Computed values

a free-standing (010) slab of nonpolar orthorhombic (Pbcn) ZrO₂ with 2 cation layers (indices defined for lattice constants 5.0, 5.6, 5.2 Å, nothing adsorbed) was studied in r2SCAN+rVV10 (remark: not checked against measurements; the Pbcn crystal isn't quite a minimum; the film left that phase as it relaxed, and what it became depends on the search), where its effective coordination number in cation layer 1 (counted from the surface, mean of both faces) equals 4.5.
Within rev-vdW-DF2, the sublimation 1/2 Al2(NEt2)2H4(s) → AlC4H12N(g) (P21/c phase, molecular solid, 2 formula units in each primitive cell) (remark: this method missed its lab check on differences between like compounds; this functional's sublimation energies depend on the pseudopotentials) is found to have a static sublimation energy (no vibrations) of 160.9 kJ/mol and a sublimation enthalpy at 298 K of 154.7 kJ/mol.
Within scalar-relativistic r2SCAN, a single gas-phase pair of neutral Ca and Lu atoms (lowest-lying electronic state obtained) is found to have a highest occupied orbital energy (0.7 Å apart) of -4.17 eV, a highest occupied orbital energy (0.8 Å apart) of -3.86 eV, a highest occupied orbital energy (0.9 Å apart) of -4.28 eV, a highest occupied orbital energy (1 Å apart) of -4.16 eV, a highest occupied orbital energy (1.1 Å apart) of -3.00 eV and a highest occupied orbital energy (1.2 Å apart) of -3.24 eV.
CH₃CH* → CH₃C* + H* on Co/Si-terminated CoSi₂(110) was studied in harmonic transition-state theory on rev-vdW-DF2 (remark: this method missed its lab check on barriers; a much lower path may exist), where its log10 of the forward rate constant in s⁻¹ (200 °C) equals 0.6, its log10 of the forward rate constant in s⁻¹ (300 °C) equals 2.8, its log10 of the forward rate constant in s⁻¹ (400 °C) equals 4.4 and its log10 of the backward rate constant in s⁻¹ (300 °C, per site at unit coverages) equals 4.8.